hybrid DFT (HSE06) run on Zn2SiO4(100) surface in #121, 7.1 Å thick film finished: calculated band-gap energy = 4.31 eV; vs experiment: bulk Zn2SiO4 (willemite, R-3): band gap 5.4 eV
rMS-RPBEl run on ordered In0.25Al0.75As in #25, Hg(Al) defect (site 2 of 2), on 1 of 12 sublattice sites finished: calculated largest gap near E_F = 1.280 eV, calculated gap between the highest occupied and lowest unoccupied levels = 0.000 eV
DFT (r2SCAN) run on Y3ScIn4 in #123, neutral In(Y) defect (8-fold site), periodic cell with 32 atoms finished: density of electronic states g(E) within roughly 0.4 eV on either side of the Fermi level = 0.608 states/eV per atom
hybrid DFT (HSE06) run on Mn2Ge in I4/mmm, (100) surface, 8.8 Å film (remark: doubtful: it includes the strain energy of another functional's geometry) finished: surface energy γ = 1.03 J m⁻²
DFT (r2SCAN) run on Ni2AuZn in #139 finished: density of electronic states g(E) within roughly 0.4 eV on either side of the Fermi level = 1.030 states/eV per atom
PBEsol+DMFT run on ZrMnZn4 in #216 finished: largest local d moment surviving at long times in the paramagnet = 2.145 μ_B, maximum equal-time d-shell moment = 2.834 μ_B
M06-SX run on YTeBr in #59, Lu(Y) defect, on 1 of 8 sublattice sites finished: calculated largest gap near E_F = 2.144 eV, calculated gap between the highest occupied and lowest unoccupied levels = 2.144 eV
DFT (r2SCAN) run on Co2BiO6(11-20) surface in #162, 4.9 Å thick film finished: average distance from each atom to its closest neighbor = 1.794 Å, separation of the film's two opposite outermost atomic planes = 4.326 Å, minimum distance between any two atoms = 1.712 Å
hybrid DFT (HSE06) run on MgLa2Sn9 in #123 finished: density of electronic states g(E) within roughly 0.4 eV on either side of the Fermi level = 0.424 states/eV per atom
DFT (r2SCAN) run on ordered SrMg0.5Zn0.5 in #225, Li(Mg) defect, on 1 of 8 sublattice sites finished: density of electronic states g(E) within roughly 0.4 eV on either side of the Fermi level = 0.786 states/eV per atom
hybrid DFT (HSE06) run on CaAg2SiSe4 in #23 finished: volume per atom = 24.9 Å^3/atom
DFT (r2SCAN) run on MgZnS2 in Cm finished: calculated band-gap energy = 3.21 eV
hybrid DFT (HSE06) run on Sc4Ru3Co(100) surface in #139, 4.4 Å thick film finished: magnetic moment per atom = 0.21 μ_B/atom
DFT (r2SCAN) run on Mg3ZnIn(001) surface in #12, 9.3 Å thick film finished: surface energy γ = 0.58 J m⁻²
optPBE-vdW run on RuAuZn2 in #123, neutral Zn(Au) defect, 32 atoms per supercell, pure elements as reference (remark: doubtful: it includes the strain energy of another functional's geometry) finished: ΔE_f = -0.16 eV
r2SCAN+rVV10 run on MgRuNiAl(110) surface in #216, 12.6 Å thick film (remark: doubtful) finished: density of electronic states g(E) within roughly 0.2 eV on either side of the Fermi level = 0.591 states/eV per atom